{"formula": "Y8PSe4S3", "sg": "R-3m, no. 166", "case": "neutral missing Y atom (next to 3 S and 3 Se), 32-atom supercell, referenced to the pure elements", "xc": "MACE-MPA-0 (machine-learned potential)", "defect formation energy [eV]": 1.2}
{"formula": "Al2PdFe2B2(100) surface", "sg": "Cmmm, no. 65", "case": "d_slab = 5.8 Å", "xc": "GGA-PBEsol", "net moment [μB per atom]": 0.3}
{"formula": "AlHf4P(101) surface", "sg": "P4/mcc, no. 124", "case": "d_slab = 4.1 Å", "xc": "GGA-PBEsol", "surface energy [J/m²]": 2.0}
{"formula": "PtMgBaGe2", "sg": "I-4m2, no. 119", "xc": "DFT-LDA", "density of states within about 0.2 eV of the Fermi level [states/eV per atom]": 0.423}
{"formula": "ZrTiGe4O12", "sg": "C2", "case": "neutral O vacancy (site 2 of 6), 36-atom cell, from the pure elements", "xc": "SevenNet-0 (machine-learned potential)", "defect formation energy [eV]": 4.4}
{"formula": "Bi3SeS3", "sg": "P2_1/m, no. 11", "xc": "r²SCAN", "remark": "doubtful", "density of states within about 0.4 eV of the Fermi level [states/eV per atom]": 0.245}
{"formula": "LuOH", "sg": "R-3m, no. 166", "xc": "GGA-PBEsol", "mean electron mass [electron masses]": 0.69}
{"formula": "Ba2Nb5O9", "sg": "P4/mmm", "case": "Pb substituting for Nb (5-fold site), 1 in 10", "xc": "AM05", "density of states within about 0.4 eV of the Fermi level [states/eV per atom]": 0.220}
{"formula": "RbLiMoO4", "sg": "Cc", "case": "Pb substituting for Li, 1 in 4", "xc": "HSE", "mean distance from the doped site to its 4 nearest neighbours [Å]": 2.375, "change in volume per atom [%]": 5.452}
{"formula": "Zn2MgSeTe2", "sg": "P3m1, no. 156", "case": "I on the Te site (next to 3 Mg and 1 Zn), 1 in every 18 substituted", "xc": "r²SCAN", "lattice constant a [Å]": 4.303, "lattice constant c [Å]": 10.61, "mean distance from the doped site to its 4 nearest neighbours [Å]": 2.913, "change in volume per atom [%]": 0.944}
{"formula": "antifluorite dimagnesium germanide(111) surface", "sg": "Fm-3m, no. 225", "case": "d_slab = 11.0 Å", "xc": "GGA-PBEsol", "surface energy [J/m²]": 0.7}
{"formula": "Al3Sc3N2O6", "sg": "C2/m, no. 12", "case": "neutral missing N atom, 28-atom supercell, referenced to the pure elements", "xc": "MS2", "remark": "doubtful: it includes the strain energy of another functional's geometry", "defect formation energy [eV]": 4.3}